Computed values

Task: estimate the HSEsol result for the (11-20) surface of lithium tin bismuth telluride (LiSn3BiTe5) [R3m, No. 160] (4.4 Å film).
Answer: theoretical electronic band gap 1.5 eV

Task: estimate the WC result for NiPdIr4Si4 [C2/m].
Answer: theoretical electronic band gap 0.0 eV

Q: What does HSEsol give for a nanosheet of ordered Hf0.75Ti0.25Se2 [R-3m, No. 166] (1 layer)?
A: The theoretical electronic band gap is 0.8 eV.

Task: estimate the vdW-DF result for Y3PtPd2In3 [P-62m].
Answer: theoretical electronic band gap 0.0 eV

Task: estimate the DFT-HSE06 result for Ag4Hg2SiGeS6Te2 [Pm, No. 6].
Answer: theoretical electronic band gap 1.0 eV

Task: estimate the HSE03 result for the (001) surface of TiMoSi4 [C2/m] (7.1 Å film).
Answer: theoretical electronic band gap 0.0 eV

Q: What does DFT-r2SCAN give for the (110) surface of WCr3 intermetallic [Fm-3m, No. 225] (4.1 Å film)?
A: The theoretical electronic band gap is 0.0 eV.

Q: What does DFT-HSE06 give for a (0001) slab of ruthenium iridium oxide (Ru2IrO6) (about 8 Å thick ({111} on the underlying cubic axes), with S for the outermost O)?
A: The theoretical electronic band gap is 0.0 eV.

Task: estimate the PBEsol+DMFT result for the (100) surface of FePd2Ni5 intermetallic [I4/mmm, No. 139] (3.6 Å film).
Answer: theoretical electronic band gap 0.0 eV

Task: estimate the DFT-r2SCAN result for the (010) surface of lead tin sulfide (Pb3SnS4) [P2_1/m, No. 11] (8.3 Å film).
Answer: theoretical electronic band gap 1.6 eV

Task: estimate the evGW@r²SCAN result for BaSiO3 [R-3m].
Answer: theoretical electronic band gap 6.3 eV

Q: What does DFT-r2SCAN give for AlIrCo4 intermetallic [F-43m, No. 216]?
A: The theoretical electronic band gap is 0.0 eV.

Task: estimate the DFT-PBEsol result for the (0001) surface of Ta5W2 intermetallic [R-3m, No. 166] (19.5 Å film).
Answer: theoretical electronic band gap 0.0 eV

Q: What does DFT-HSE06 give for the (11-20) surface of Hf3ZrC2N2 [R3m, No. 160] (8.1 Å film)?
A: The theoretical electronic band gap is 0.0 eV.

Task: estimate the vdW-DF-C09 result for the (001) surface of NbV2Ga2 intermetallic [C2/m, No. 12] (4.8 Å film).
Answer: theoretical electronic band gap 0.0 eV

Q: What does DFT-HSE06 give for a (101) slab of EuAgSeF (about 11 Å thick, with S for the outermost Se) (remark: doubtful)?
A: The theoretical electronic band gap is 1.2 eV.